DFT results

formula & space group & system & functional & remark & result \\
\hline
cobalt chromium arsenide (CoCrAs$_{2}$) & Pmn2$_{1}$, orthorhombic & (010)-oriented surface, 10.7 Å film & r2SCAN meta-GGA & - & density of states within about 0.2 eV of the Fermi level 0.373 states/eV per atom; spin polarisation near the Fermi level 17.59 %; largest spin moment on one atom 3.520 μB \\
Al1 Ga3 Ge2 La2 Pd2 & C2, monoclinic & - & DFT (PBEsol) & doubtful: it relaxed to a cell whose proportions differ from the given one's by over 8% & density of states within about 0.4 eV of the Fermi level 0.274 states/eV per atom; energy of mixing from LaPdGa2Ge and LaPdAl2Ge in the Imm2 structure 7.847 meV/atom \\
barium iridium gallium nitride (Ba$_{2}$IrGaN) & P4/mmm, tetragonal & cesium dopant on a barium site, 1 in 12 & DFT-LDA & - & density of states within about 0.4 eV of the Fermi level 0.592 states/eV per atom \\
scandium telluride (Sc$_{3}$Te$_{4}$) & C2/m, monoclinic & (001)-oriented surface, 18.8 Å film & HSE06 hybrid DFT & - & computed band gap 0.00 eV \\
CaLaPt4In2 & P-6m2 & Fe substituting for Pt (next to 3 Ca, 3 In, 1 La and 4 Pt), 1 in 16 & HSE06 hybrid DFT & doubtful & net spin moment of the cell 3.153 μB \\
TaNbP2 & C2 & neutral P vacancy (site 3 of 4), 36-atom cell, from the pure elements & DFT (PBEsol) & doubtful & formation energy 4.38 eV \\
fergusonite YNbO4 & C2/c & V substituting for Y, 1 in 8 & DFT (PBEsol) & - & net spin moment of the cell 2 μB; largest spin moment on one atom 1.619 μB \\
yttrium platinum germanide (YPt$_{2}$Ge) & Pnma, orthorhombic & - & r2SCAN-L & - & density of states within about 0.4 eV of the Fermi level 0.356 states/eV per atom \\
Cd1 Mg2 S2 Se1 & Cmc2$_{1}$, orthorhombic & - & DFT (PBEsol) & - & electron effective mass 0.21 electron masses \\
intermetallic Ti$_{5}$Sn$_{3}$ & P6$_{3}$/mcm, hexagonal & hafnium dopant on a titanium site (15-fold site), 1 in 20 & HSE06 hybrid DFT & - & density of states within about 0.4 eV of the Fermi level 0.508 states/eV per atom \\
Cd1 Hg6 S2 Se1 Te4 & Cm, monoclinic & - & PET-OMat-S+D3(BJ) (machine-learned potential) & - & formation energy -0.17 eV per atom \\
Ga7 N4 P3 & Cm, monoclinic & oxygen dopant on a nitrogen site (site 2 of 4), 1 in 12 & DFT (PBEsol) & - & computed gap between filled and empty levels 0.000 eV \\